rhombohedral MgTlLiKSbSe4 (R3m)
functional: G0W0 with spin-orbit coupling
calculated band gap: 1.18 eV

BaRu2P2 (I4/mmm)
functional: DFT (r2SCAN)
volume: 19.9 A^3/atom

orthorhombic Zr3TeO8 (Pca21)
functional: G0W0 with spin-orbit coupling
calculated band gap: 4.42 eV

rhombohedral SnIr4Sb3 (R3)
functional: DFT (r2SCAN)
magnetization M: 0.00 μB/atom

B-Ta2O5 (C2/c)
functional: DFT (r2SCAN)
K0: 139 GPa

monoclinic HfAl7NiAg7Te16 (P2)
functional: HSEsol
calculated band gap: 1.22 eV

orthorhombic Ni6GeB2 (Immm), (211) facet, non-spin-polarized
functional: DFT (r2SCAN)
specific surface energy: 1.95 J/m^2

cubic NbAlPb2O6 (Fm-3m), (12-32) facet
functional: DFT (r2SCAN)
specific surface energy: 0.92 J/m^2

orthorhombic Cr3Si2O8 (Cmce)
functional: hybrid DFT (HSE06)
calculated Eg^dir: 1.83 eV
density: 4.40 g/cm³
E_hull (compound itself excluded from the hull): 122 meV per atom

CaPb2Bi2 (R-3m), interstitial H
functional: DFT (r2SCAN)
remark: in a cell of 15 atoms
effective volume of one added hydrogen atom: 6.9 Å^3

monoclinic TiBiKO4 (P21/c)
functional: hybrid DFT (HSE06)
calculated band gap: 3.80 eV

InAlSb2 (Pmc21)
functional: r²SCAN+rVV10
E_f: -0.21 eV atom⁻¹